monoclinic HfO2 [P21/c], Ca on Hf's site next to Nb on Hf's site, charge -1 by DFT (r2SCAN) (remark: such values missed their lab check, which had only other elements) -> initial-state Hf 4f core-level shift ΔEB with respect to the perfect crystal for the atom at 3.6 Å from the defect centre -0.42 eV, initial-state ΔEB(Hf 4f), defective minus perfect crystal, for a single atom 4.4 Å from the defect centre (lower signed value of 2 site types there) -0.37 eV, Hf 4f BE shift vs. defect-free bulk in the initial-state approximation (single atom 4.4 Å from the defect centre, higher-valued of 2 environments at this distance) -0.24 eV, initial-state Hf 4f core-level shift ΔEB with respect to the perfect crystal for the atom at 4.5 Å from the defect centre -0.06 eV